Simulation summary

formula & symmetry & case & theory & D(E) averaged from about 0.4 eV below to about 0.4 eV above E$_{F}$ [states/eV per atom] \\
\hline
SnPt4S7Se3 & P3m1 & - & rev-vdW-DF2 & 0.147 \\
Ti-Cu compound TiCu$_{2}$ & Cmcm & (100) face, 11.8 Å film & DFT-r2SCAN & 0.903 \\